Calculated properties

Crystal  Space group  Theory  Remark  Ratio of bulk modulus to shear modulus  v$_l$ [km s⁻¹]  Transverse acoustic velocity [km s⁻¹]  Mean sound velocity v$_m$ [km s⁻¹]  Debye temperature (Θ$_D$) [K]  Minimal lattice thermal conductivity (k$_{min}$) [W/(m·K)]
tetragonal CoMnYC$_2$  I$\bar{4}$m2  DFT-r2SCAN  metallic, and in good metals electrons carry most of the heat  2.54  6.14  3.12  3.50  462  1.4
tetragonal MnBaGe  P4/nmm  DFT-r2SCAN  metallic, and in good metals electrons carry most of the heat  1.30  3.37  2.07  2.29  227  0.47
Td-IrNbTe$_4$  Pmn2$_1$  r²SCAN+rVV10  metallic, and in good metals electrons carry most of the heat  1.99  2.84  1.56  1.74  173  0.37
KBaB5O9  P21/c  DFT-r2SCAN  -  1.58  4.61  2.70  2.99  383  1.0
Co2SeS  P2  r²SCAN+rVV10  -  1.11  3.27  2.09  2.30  263  0.61
orthorhombic GaCoHo  Pnma  DFT-r2SCAN  metallic, and in good metals electrons carry most of the heat  1.75  4.00  2.28  2.54  290  0.70
tetragonal AgZr$_2$Sc$_3$  P4/mmm  DFT-r2SCAN  metallic, and in good metals electrons carry most of the heat  2.21  4.78  2.54  2.84  299  0.69
orthorhombic Al$_4$Ni$_2$YCa  Amm2  DFT-r2SCAN  metallic, and in good metals electrons carry most of the heat  1.50  6.14  3.64  4.03  458  1.1